First-principles data

* zinc metal [P6$_{3}$/mmc], (11$\bar{2}$0) surface, 15.7 Å thick slab, stepped cut, 4.52 × 9.84 Å surface cell: r2SCAN meta-GGA (remark: may depend on the slab's thickness) vacuum work function 4.17 eV; vs expt.: Zn (hcp, P63/mmc): work function 4.33 eV (photoelectric)
* single H atom inserted into amorphous W$_{64}$B$_{20}$N$_{16}$, in one cell, at the highest saddle of the easiest endless path, with nearby atoms W 1.86, B 1.93, W 1.94, W 2.22, W 2.35 Å away, without zero-point energy: r2SCAN meta-GGA (remark: not checked against measurements; for H in metallic glasses such barriers are mostly above the measured ones; a learned potential made the glass) per-atom permeation barrier relative to gaseous H$_{2}$ 0.80 eV, diffusion activation energy 0.89 eV
* amorphous indium gallium zinc oxide with an atomic ratio of In:Ga:Zn = 3:1:1, O atom (bonded to 2 In and 1 Ga; 3.40 Å from the defect) at an O vacancy (charge +2; the missing O was bonded to 3 In; nearest metals In at 2.4 Å, In at 2.5 Å, In at 3.0 Å, Zn at 3.1 Å and In at 3.2 Å): LAK on r2SCAN geometries (remark: such values missed their lab check; a learned potential made the glass) electric quadrupole coupling constant C_Q of the O-17 nucleus 5.19 MHz
* Mo(C$_{6}$H$_{6}$)$_{2}$* dissociation into Mo(C$_{6}$H$_{6}$)* and C$_{6}$H$_{6}$* on O-precovered Mo(110) (11.4 O/nm²), surface cell area 1.75 nm²: RPBE//rev-vdW-DF2 (remark: includes a transfer of charge that depends on the cell, and is probably overstated; the layer has a lower arrangement that the search missed; the path may rise further; only an estimate, as no saddle converged; the top lies below the separated reactants or products) transition-state energy relative to the adsorbed reactant 0.83 eV
* amorphous indium gallium zinc oxide with an atomic ratio of In:Ga:Zn = 1:4:1, Ga atom (bonded to 4 O; 2.75 Å from the defect) at interstitial H (charge -1; as H on metal; nearest metals Zn at 1.6 Å, Ga at 1.8 Å, Ga at 2.4 Å, Ga at 2.8 Å and Ga at 2.9 Å): r2SCAN meta-GGA (remark: not checked against measurements; a learned potential made the glass; usually not the lowest form at this charge; includes a lasting rearrangement of the glass; without the cell's charged background, about 0.2 eV higher per unit of positive charge; with the core hole its sign may differ) initial-state contribution to the Ga 1s binding energy shift from the average over Ga atoms in the defect-free film 0.16 eV, ΔE$_{B}$(Ga 1s, initial state) with respect to the same site in the defect-free cell 0.09 eV
* Ga(NH$_{2}$)F$_{2}$ + NH$_{3}$ → Ga(NH$_{2}$)$_{2}$F + HF (gas-phase protonolysis): ωB97M-V//ωB97X-D3(BJ) reaction enthalpy ΔH$_{r}$ (298 K) 42.6 kJ mol⁻¹, Gibbs free energy change for the reaction at 100 °C and 1 bar 39.7 kJ mol⁻¹, Gibbs free energy change for the reaction at 200 °C and 1 bar 38.7 kJ mol⁻¹, Gibbs free energy change for the reaction at 300 °C and 1 bar 37.5 kJ mol⁻¹, Gibbs free energy change for the reaction at 400 °C and 1 bar 36.1 kJ mol⁻¹
* amorphous-phase Ga$_{2}$O$_{3}$, O atom (bonded to 3 Ga; 2.79 Å from the defect) (the higher in coupling of 2 such) at an O vacancy holding one H (charge +1; as H on metal; the missing O was bonded to 3 Ga; nearest metals Ga at 1.9 Å, Ga at 2.2 Å, Ga at 2.2 Å, Ga at 3.2 Å and Ga at 3.4 Å): LAK on r2SCAN geometries (remark: such values missed their lab check; a learned potential made the glass) electric quadrupole coupling constant C_Q of the O-17 nucleus 6.10 MHz
* the reaction Co(iPr-amd)2* + H* → Co(iPr-amd)* + HiPr-amd* on Co(0001), HiPr-amd: N,N'-diisopropylacetamidine, iPr-amd: N,N'-diisopropylacetamidinate: harmonic transition-state theory on optB88-vdW//rev-vdW-DF2 (remark: the same calculation in rev-vdW-DF2 missed its lab check on barriers; a lower minimum lies just before the saddle; DFT didn't follow the whole path) log10 of the forward rate coefficient in s⁻¹ per surface site at 200 °C, for unit coverages of the reactants 4.2, log10 of the forward rate coefficient in s⁻¹ per surface site at 300 °C, for unit coverages of the reactants 6.0, log10 of the forward rate coefficient in s⁻¹ per surface site at 400 °C, for unit coverages of the reactants 7.2